Calculated properties

| Crystal | Space group | System | Functional | Result |
|---|---|---|---|---|
| alpha-quartz silica | - | +2.4% (0001) biaxial strain | GGA-PBEsol | strain energy per atom 2.495 meV/atom; avg. in-plane stress (+ = tension) 1.641 GPa |
| Ni4PtFe3 | P4/mmm | under uniaxial strain of +1% in the [001] direction | GGA-PBEsol | V/N 11.4 A^3/atom |
| AgMo | Cmmm | under uniaxial strain of +3% in the [100] direction | GGA-PBE | electronic DOS in a window of about ±0.2 eV centered on the Fermi energy 0.703 states/eV per atom; Fermi-surface average of vF 5.575 10⁵ m/s |
| CsAuTe | Pmma | -3.6% biaxial strain in the (001) plane, other dimensions held | HSE06@PBE | theoretical band gap 1.28 eV |
| SnCd4SiO8 | F-43m | - | MACE-MPA-0 (machine-learned potential) | bulk modulus B0 124 GPa |
| FeCo2Pt | Fm-3m | - | GGA-PBE | V/N 12.7 A^3/atom |
| BSnN2Cl | I-4m2 | - | HSEsol | theoretical band gap 2.08 eV |
| La2CoMnO6 (lanthanum cobalt manganite) | Fm-3m | - | HSE | theoretical band gap 0.00 eV |